Calculated properties

With DFT-r2SCAN, we obtain for Cu$_2$ZnHfS$_4$ in I-42m, #121 (calculated at 300 K) a phonon frequency at 50% of cumulative κ$_{lat}$ (grain size 100 nm) of 45 1/cm and a phonon frequency at 90% of cumulative κ$_{lat}$ (grain size 100 nm) of 88 1/cm.
Calculations on Ag$_2$PbO$_2$ in C2/c, #15 with DFT-r2SCAN yield a minimum silver–oxygen bond distance d$_{min}$ of 2.10 Å and a minimum lead–oxygen bond distance d$_{min}$ of 2.24 Å.
With HSE06 + SOC, we obtain for p-type transport in SrTa$_2$O$_3$(PO$_4$)$_2$ in R-3m, #166 a 900 K Seebeck coefficient when doped to 1e+18 carriers per cubic centimeter of 823 μV K⁻¹, a 900 K Seebeck coefficient when doped to 1e+19 carriers per cubic centimeter of 625 μV K⁻¹, a 900 K Seebeck coefficient when doped to 1e+20 carriers per cubic centimeter of 426 μV K⁻¹ and a 900 K Seebeck coefficient when doped to 1e+21 carriers per cubic centimeter of 228 μV K⁻¹.
With r2SCAN+rVV10 and r2SCAN, we obtain for ordered Mg$_{0.5}$Cd$_{0.5}$Te in Pmc2$_1$, #26 a stiffness matrix element C$_{11}$ of 58.9 GPa, a stiffness matrix element C$_{12}$ of 33.9 GPa, a stiffness matrix element C$_{13}$ of 28.3 GPa, a stiffness matrix element C$_{22}$ of 57.4 GPa, a stiffness matrix element C$_{23}$ of 27.7 GPa and a stiffness matrix element C$_{33}$ of 67.7 GPa.
With DFT-r2SCAN, we obtain for pyrochlore Y2Hf2O7 in Fd-3m an atomisation energy per atom including spin-orbit effects of 7.48 eV atom⁻¹.
Calculations on Al$_4$TiO$_8$ in C2/m, #12 with DFT-r2SCAN yield a frequency of the highest polar LO mode of 928 1/cm.
Calculations on Mn$_3$Nb$_6$O$_{11}$ in P-3m1, #164 (calculated at 600 K) with r2SCAN+U yield a median mean free path (MFP) of heat-conducting phonons of 42 nm, a median velocity of the phonons responsible for heat conduction of 3.5 km s⁻¹ and a median relaxation time τ of the heat carriers of 10 ps.
Calculations on p-type transport in Li$_2$CaHfF$_8$ in I-4, #82 with r2SCAN + SOC (remark: The holes are so heavy that they may hop rather than move in bands, which the calculation assumes) yield a 900 K Seebeck coefficient when doped to 1e+18 carriers per cubic centimeter of 902 μV K⁻¹, a 900 K Seebeck coefficient when doped to 1e+19 carriers per cubic centimeter of 703 μV K⁻¹, a 900 K Seebeck coefficient when doped to 1e+20 carriers per cubic centimeter of 505 μV K⁻¹ and a 900 K Seebeck coefficient when doped to 1e+21 carriers per cubic centimeter of 305 μV K⁻¹.
With HSE06 + SOC, we obtain for Ag$_6$Te$_2$Se in C2/m, #12 a thermopower S (undoped, best-conducting direction, 300 K) of -45 μV K⁻¹, a thermopower S (undoped, best-conducting direction, 600 K) of -56 μV K⁻¹, a thermopower S (undoped, best-conducting direction, 900 K) of -35 μV K⁻¹, a Seebeck coefficient S of the undoped material at 300 K along the axis of second-highest conductivity of -153 μV K⁻¹, a Seebeck coefficient S of the undoped material at 600 K along the axis of second-highest conductivity of -108 μV K⁻¹ and a Seebeck coefficient S of the undoped material at 900 K along the axis of second-highest conductivity of -76 μV K⁻¹.
Calculations on HgCd2SeS2 in Cmc21 with r2SCAN + SOC (remark: The undoped crystal's own electrons and holes change the coefficient by 10 μV/K or more up to 10¹⁸ per cm³ at 900 K, and the second set's often at heavier doping and lower temperature too. Those values hang on the gap, and on giving electrons and holes the same relaxation time. r2SCAN usually makes a gap too narrow. HSE06 gives these bands a gap of 1.34 eV) yield an intrinsic electrical conductivity in the a direction divided by the relaxation time at 600 K of 0.0014 ×10¹⁸ per Ω m s, an intrinsic electrical conductivity in the a direction divided by the relaxation time at 900 K of 0.039 ×10¹⁸ per Ω m s, an intrinsic b-axis conductivity normalised by the relaxation time τ at 600 K of 0.0014 ×10¹⁸ per Ω m s, an intrinsic b-axis conductivity normalised by the relaxation time τ at 900 K of 0.038 ×10¹⁸ per Ω m s, a relaxation-time-normalized electrical conductivity of the undoped crystal parallel to the c axis at 600 K of 0.0015 ×10¹⁸ per Ω m s and a relaxation-time-normalized electrical conductivity of the undoped crystal parallel to the c axis at 900 K of 0.040 ×10¹⁸ per Ω m s.
Calculations on Sm$_2$O$_2$Te in I4/mmm, #139 with DFT-r2SCAN yield a frequency of the highest polar LO mode of 546 1/cm.
With r2SCAN+U, we obtain for orthorhombic ZnCoSnO4 in Imma (T = 600 K) a phonon frequency at which cumulative κ$_{lat}$ reaches 50% of the total of 61 1/cm and a phonon frequency at which cumulative κ$_{lat}$ reaches 90% of the total of 145 1/cm.
With HSE06 + SOC, we obtain for mobile electrons in K$_2$PdH$_4$ in I4/mmm, #139 a largest ratio of power factor to scattering time at 300 K with a thermopower of at least 100 μV/K in magnitude of 4.1 ×10¹⁰ W/(m K² s) and a largest ratio of power factor to scattering time at 600 K with a thermopower of at least 100 μV/K in magnitude of 19 ×10¹⁰ W/(m K² s).
Calculations on Sc2Se3 in Immm with DFT-r2SCAN yield a 1D u$_{rms}$(Sc) at 0 K of 0.048 Å and a 1D u$_{rms}$(Se) at 0 K of 0.043 Å.
With DFT-r2SCAN, we obtain for YBiO$_3$ in R-3, #148 a 1D u$_{rms}$(Y) at 0 K of 0.036 Å, a 1D u$_{rms}$(Bi) at 0 K of 0.032 Å and a 1D u$_{rms}$(O) at 0 K of 0.061 Å.
Calculations on Cd$_2$P$_3$I in C2/c, #15 (calculated at 600 K) with DFT-r2SCAN yield a phonon thermal conductivity in the a direction inside one 100 nm grain of 0.79 W/m·K, a κ$_L$ ∥ b (within one 100 nm grain) of 0.77 W/m·K and a κ$_L$ ∥ c (within one 100 nm grain) of 0.96 W/m·K.